Calculated properties

We ran r2SCAN meta-GGA on monoclinic Al8CoPd2 (C2/m, No. 12) and found that its interband ε2 (0.5 eV) is 53, its interband ε2 (0.75 eV) is 44, its interband ε2 (1 eV) is 28, its interband ε2 (1.25 eV) is 28, its interband ε2 (1.5 eV) is 30 and its interband ε2 (2 eV) is 20.
We ran r2SCAN meta-GGA on orthorhombic Ce3N4Y (Cmmm, No. 65) and found that its electrons per atom (filled shells, Ce 5d) is 1.6, its band centre from the Fermi level (filled shells, Ce 5d) is -2.91 eV, its electrons per atom (filled shells, Ce 4f) is 1.0, its band centre from the Fermi level (filled shells, Ce 4f) is -1.01 eV, its electrons per atom (filled shells, Y 4d) is 1.4 and its band centre from the Fermi level (filled shells, Y 4d) is -2.77 eV.
We ran r2SCAN meta-GGA on hexagonal Er5Ga3 (P63/mcm, No. 193) and found that its mean Bader charge (Er) is 1.29 e and its mean Bader charge (Ga) is -2.15 e.
We ran r2SCAN meta-GGA on orthorhombic Al9Cu2Sr3 (Immm, No. 71) and found that its reflectance (450 nm) is 59 %, its reflectance (550 nm) is 58 %, its reflectance (633 nm) is 60 % and its reflectance (650 nm) is 60 %.
We ran r2SCAN meta-GGA on tetragonal CsCu2Se2 (I4/mmm, No. 139) and found that its absorption of a small sphere in water (400 to 700 nm) is 5.9 μm²/μm³ and its absorption of a small sphere in water (700 to 1350 nm) is 14 μm²/μm³.
We ran r2SCAN meta-GGA on tetragonal AlGe2PdSr (I-4m2, No. 119) and found that its density is 6.12 g/cm³.
When trigonal CPTiV (P-3m1, No. 164) is calculated with r2SCAN meta-GGA, the mean Bader basin volume (Ti) is 8.6 Å³, the mean Bader basin volume (V) is 8.3 Å³, the mean Bader basin volume (C) is 12.1 Å³ and the mean Bader basin volume (P) is 18.0 Å³.
We ran r²SCAN+rVV10 on orthorhombic RbSb3Se5 (Pnma, No. 62) and found that its hole mass (along c) is 0.99 m_e, its hole mass (along b) is 1.1 m_e and its hole mass (along a) is 4.7 m_e.